Task: estimate the DFT-PBEsol result for a neutral Hf vacancy (site 1 of 2) in TiHf2NbO8 [P1] (36-atom cell).
Answer: average nearest-neighbor outward relaxation at the defect site 0.179 angstrom and greatest distance moved by any host atom 0.336 angstrom

Task: estimate the DFT-r2SCAN result for a neutral Y vacancy in SrYAgSTe2 [Cmcm] (36-atom cell) (remark: doubtful: the cell, or its vacuum, may be too small for this result).
Answer: average nearest-neighbor outward relaxation at the defect site 0.055 angstrom and greatest distance moved by any host atom 0.315 angstrom

Task: estimate the DFT-r2SCAN result for a neutral Nb vacancy in NbRu2Fe [P4/mmm] (32-atom cell).
Answer: average nearest-neighbor outward relaxation at the defect site -0.034 angstrom and greatest distance moved by any host atom 0.121 angstrom

Q: What does DFT-r2SCAN give for a neutral tungsten monovacancy (VW) (next to 4 Mo and 4 W) in NbW₃Mo₂ [P4/mmm] (periodic cell with 24 atoms)?
A: The average nearest-neighbor outward relaxation at the defect site is -0.022 angstrom and the greatest distance moved by any host atom is 0.034 angstrom.

Q: What does DFT-HSE06 give for a neutral Al-on-Li antisite in Rb2LiAlH6 [P-3m1] (60-atom cell)?
A: The average nearest-neighbor outward relaxation at the defect site is -0.020 angstrom and the greatest distance moved by any host atom is 0.200 angstrom.

Q: What does DFT-r2SCAN give for a neutral rhodium antisite on the gallium site (RhGa) (5-fold site) in LaRhGa₃ [I4mm] (periodic cell with 25 atoms)?
A: The average nearest-neighbor outward relaxation at the defect site is -0.001 angstrom and the greatest distance moved by any host atom is 0.143 angstrom.

Task: estimate the DFT-r2SCAN result for a neutral zinc monovacancy (VZn) (8-fold site) in Sr₃Zn₈Ga₃ [P-1] (periodic cell with 28 atoms).
Answer: average nearest-neighbor outward relaxation at the defect site 0.062 angstrom and greatest distance moved by any host atom 0.250 angstrom

Q: What does DFT-r2SCAN give for a neutral Au-on-Zn antisite in Mg2Sc2Au2AgZn [P-4m2] (32-atom cell)?
A: The average nearest-neighbor outward relaxation at the defect site is -0.009 angstrom and the greatest distance moved by any host atom is 0.053 angstrom.

Task: estimate the DFT-r2SCAN result for a neutral fluorine monovacancy (VF) in MgCrF₆ [P312] (periodic cell with 24 atoms).
Answer: average nearest-neighbor outward relaxation at the defect site 0.231 angstrom and greatest distance moved by any host atom 0.326 angstrom

Task: estimate the DFT-r2SCAN result for a neutral Ge vacancy (4-fold site) in La2NbIr4Ge3 [P-4m2] (30-atom cell).
Answer: average nearest-neighbor outward relaxation at the defect site -0.046 angstrom and greatest distance moved by any host atom 0.057 angstrom

Q: What does DFT-r2SCAN give for a neutral C vacancy (next to 3 Nb and 3 Ta) in Ta3Nb2TiC6 [P-1] (24-atom cell)?
A: The average nearest-neighbor outward relaxation at the defect site is 0.042 angstrom and the greatest distance moved by any host atom is 0.049 angstrom.

Q: What does DFT-r2SCAN give for a neutral Ge vacancy (next to 2 C and 2 Si) in Ge5Si9C2 [Pmm2] (32-atom cell)?
A: The average nearest-neighbor outward relaxation at the defect site is -0.063 angstrom and the greatest distance moved by any host atom is 0.464 angstrom.

Task: estimate the DFT-HSE06 result for a neutral selenium monovacancy (VSe) (next to 1 Cd and 3 Hg) in Cd₆HgS₅Se₂ [R3m] (periodic cell with 42 atoms).
Answer: average nearest-neighbor outward relaxation at the defect site -0.205 angstrom and greatest distance moved by any host atom 0.802 angstrom

Q: What does r2SCAN+D3(BJ) give for a neutral S vacancy (site 5 of 10) in Nb4MoS10 [R3m] (45-atom cell)?
A: The average nearest-neighbor outward relaxation at the defect site is 0.186 angstrom and the greatest distance moved by any host atom is 0.518 angstrom.

Q: What does DFT-r2SCAN give for a neutral strontium antisite on the antimony site (SrSb) in double perovskite Sr₂InSbO₆ (periodic cell with 40 atoms)?
A: The average nearest-neighbor outward relaxation at the defect site is 0.256 angstrom and the greatest distance moved by any host atom is 0.360 angstrom.

Q: What does DFT-r2SCAN give for a neutral titanium monovacancy (VTi) in Ti₃TaC₂ [R-3m] (periodic cell with 24 atoms)?
A: The average nearest-neighbor outward relaxation at the defect site is 0.041 angstrom and the greatest distance moved by any host atom is 0.101 angstrom.

Q: What does DFT-r2SCAN give for a neutral palladium monovacancy (VPd) in Ba₈Pd₃Cu [R-3m] (periodic cell with 24 atoms)?
A: The average nearest-neighbor outward relaxation at the defect site is 0.104 angstrom and the greatest distance moved by any host atom is 0.114 angstrom.

Q: What does DFT-r2SCAN give for a neutral platinum monovacancy (VPt) (next to 10 Pt and 2 Rh) in Rh₂Pt₇ [P-31m] (periodic cell with 27 atoms)?
A: The average nearest-neighbor outward relaxation at the defect site is -0.070 angstrom and the greatest distance moved by any host atom is 0.084 angstrom.

Task: estimate the DFT-r2SCAN result for a neutral Te vacancy (site 2 of 3) in MgCd3SeTe3 [R3m] (32-atom cell).
Answer: average nearest-neighbor outward relaxation at the defect site -0.176 angstrom and greatest distance moved by any host atom 1.197 angstrom

Q: What does DFT-r2SCAN give for a neutral antimony antisite on the indium site (SbIn) (site 3 of 6) in In₆P₂As₃Sb [P3m1] (periodic cell with 36 atoms)?
A: The average nearest-neighbor outward relaxation at the defect site is 0.010 angstrom and the greatest distance moved by any host atom is 0.064 angstrom.

Q: What does DFT-r2SCAN give for a neutral Cu vacancy (11-fold site) in TiCu2Al3 [Pm] (24-atom cell)?
A: The average nearest-neighbor outward relaxation at the defect site is -0.017 angstrom and the greatest distance moved by any host atom is 0.101 angstrom.

Q: What does DFT-r2SCAN give for a neutral arsenic monovacancy (VAs) (site 4 of 4) in Ga₄Al₃As₇ [C2] (periodic cell with 56 atoms)?
A: The average nearest-neighbor outward relaxation at the defect site is -0.283 angstrom and the greatest distance moved by any host atom is 0.406 angstrom.

Task: estimate the r2SCAN+rVV10 result for a neutral S-on-Pt antisite (site 2 of 2) in TiSnPt2S8 [P2/m] (24-atom cell).
Answer: average nearest-neighbor outward relaxation at the defect site 0.058 angstrom and greatest distance moved by any host atom 0.065 angstrom

Task: estimate the DFT-r2SCAN result for a neutral Si vacancy in V6AuSi [Pm-3] (32-atom cell).
Answer: average nearest-neighbor outward relaxation at the defect site 0.105 angstrom and greatest distance moved by any host atom 0.131 angstrom

Task: estimate the DFT-r2SCAN result for a neutral arsenic antisite on the aluminum site (AsAl) in In₃AlAs₄ [I-42m] (periodic cell with 40 atoms).
Answer: average nearest-neighbor outward relaxation at the defect site 0.130 angstrom and greatest distance moved by any host atom 0.130 angstrom

Task: estimate the DFT-r2SCAN result for a neutral barium monovacancy (VBa) in BaZn₂Bi₂ [I4/mmm] (periodic cell with 25 atoms).
Answer: average nearest-neighbor outward relaxation at the defect site -0.019 angstrom and greatest distance moved by any host atom 0.098 angstrom

Task: estimate the DFT-r2SCAN result for a neutral silicon antisite on the sulfur site (SiS) in Sc₃SiS₂ [Immm] (periodic cell with 30 atoms).
Answer: average nearest-neighbor outward relaxation at the defect site -0.006 angstrom and greatest distance moved by any host atom 0.036 angstrom

Task: estimate the DFT-r2SCAN result for a neutral Y vacancy in YRh3P [I4mm] (25-atom cell).
Answer: average nearest-neighbor outward relaxation at the defect site -0.020 angstrom and greatest distance moved by any host atom 0.188 angstrom

Q: What does DFT-r2SCAN give for a neutral germanium monovacancy (VGe) (site 2 of 2) in Ti₂Pt₂GeSi [R3m] (periodic cell with 48 atoms)?
A: The average nearest-neighbor outward relaxation at the defect site is 0.026 angstrom and the greatest distance moved by any host atom is 0.036 angstrom.

Task: estimate the DFT-r2SCAN result for a neutral aluminum monovacancy (VAl) (4-fold site) in BaAgAl₃ [I4mm] (periodic cell with 25 atoms).
Answer: average nearest-neighbor outward relaxation at the defect site 0.040 angstrom and greatest distance moved by any host atom 0.420 angstrom

Task: estimate the DFT-r2SCAN result for a neutral gallium antisite on the chromium site (GaCr) in Cr₂FeGaN [P4/mmm] (periodic cell with 30 atoms) (remark: doubtful: the cell may not be fully relaxed).
Answer: average nearest-neighbor outward relaxation at the defect site 0.220 angstrom and greatest distance moved by any host atom 0.339 angstrom

Q: What does DFT-r2SCAN give for a neutral silicon monovacancy (VSi) (site 1 of 3) in PtNi₂Si₃ [R3m] (periodic cell with 24 atoms)?
A: The average nearest-neighbor outward relaxation at the defect site is 0.000 angstrom and the greatest distance moved by any host atom is 0.169 angstrom.